Calculated properties

Within RPBE, Ru diffusion in fcc Rh along the Σ3 (111) symmetric tilt grain boundary with tilt axis [1$\bar{1}$0] (remark: the same calculation in r2SCAN missed its lab check; not relaxed in its magnetic state) is found to have an activation energy in the easiest direction minus the bulk value of -0.46 eV and a lowest grain-boundary diffusion activation energy relative to bulk, including the segregation energy of -0.48 eV.